1. tungsten monohydride [P-3m1]: AM05 DOS near E_F (about ±0.4 eV) 0.369 states/eV per atom
2. LaZnAl [Pnma]: HISS calculated E_gap 0.00 eV
3. Ca3N [P6_3/mcm]: DFT-r2SCAN DOS near E_F (about ±0.4 eV) 0.484 states/eV per atom
4. rhombohedral BiAlO3 [R3c]: DFT-HSE06 a 5.366 Å, length of lattice vector c 13.38 Å; vs measured: a = 5.375, c = 13.393 Å (trigonal)